DFT results

| Crystal | Symmetry | Case | Theory | Remark | Result |
|---|---|---|---|---|---|
| Sr2As2O2S3 | C2/m, no. 12 | - | MACE-MPA-0 (machine-learned potential) | - | ΔHf -1.49 eV per atom |
| TiGe | P63/mmc | - | MACE-MPA-0 (machine-learned potential) | without LO-TO splitting | highest phonon wavenumber at q = 0 (without LO–TO splitting) 282 cm-1 |
| TaPt2Pd | Pmmn, no. 59 | +1.6% isotropic strain within the (001) plane | r2SCAN | - | d_max from Ta to its first coordination shell 2.829 Å; lattice strain perpendicular to the (001) planes -1.339 % |
| YCuO3 | R-3c, no. 167 | +1.6% isotropic strain within the (0001) plane | SevenNet-l3i5 (machine-learned potential) | - | cell volume per atom 11.1 Å^3/atom |
| Ba2NiAg3Si2 | P3m1, no. 156 | fixed Ba2NiCu3Si2 cell | PBEsol | doubtful | Voigt–Reuss–Hill shear modulus 32.51 GPa; elastic stiffness c11 173.6 GPa; elastic stiffness c12 77.87 GPa; ν (Hill average) 0.355; aggregate compressional wave velocity VP 4.445 km/s; polycrystalline shear wave velocity 2.109 km/s |
| LuCu5 | P6/mmm, no. 191 | - | PET-OMat-S (machine-learned potential) | without LO-TO splitting | highest phonon wavenumber at q = 0 (without LO–TO splitting) 286 cm-1 |
| C34H44 | P-1, no. 2 | under 3 GPa pressure | HISS | doubtful | direction-averaged hole mass mh (harmonic mean) 3.932 m0 |
| Pt4SiGe3 | R3m | on the lattice of Sn4SiGe3 | PBEsol | doubtful: a control may not isolate what it is meant to, or may not be quite as described | computed band gap 0.00 eV |
| TaNbPd | P4/nmm | -4.5% biaxial strain in the (001) plane | HSE06 | - | computed band gap 0.00 eV |
| Sc2PdAl4Ge2 | I4/mmm, no. 139 | - | PET-OMat-S (machine-learned potential) | - | cell volume per atom 18.2 Å^3/atom |
| CsCl-type BaSe | - | - | MS-B86bl | - | direction-averaged hole mass mh (harmonic mean) 0.403 m0 |
| La2Mn3ZnSi4 | P-4m2, no. 115 | - | SevenNet-l3i5 (machine-learned potential) | - | Voigt–Reuss–Hill shear modulus 46.29 GPa; modulus of elasticity (Hill average) 118.7 GPa; elastic stiffness c11 159.4 GPa; elastic stiffness c12 65.34 GPa; elastic stiffness c13 67.27 GPa; elastic stiffness c33 111.2 GPa |
| AuInSe2 | R-3m, no. 166 | - | mBEEF | - | near-Fermi-level density of states (DOS, window half-width ≈ 0.2 eV) 0.465 states/eV per atom; mean carrier speed at the Fermi energy 5.911 10⁵ m/s |
| Cu2InBSe4 | Aem2, no. 39 | - | r2SCAN | - | computed band gap 0.23 eV |
| AgCuAu3Sn3 | P3m1, no. 156 | -3% isotropic strain within the (10-10) plane | PET-OMat-S (machine-learned potential) | - | cell volume per atom 21.6 Å^3/atom |
| Sr4ZnCdSi4O2S12 | P-4 | +2% uniaxial strain along [100] | PBEsol | - | me* 0.34 m0 |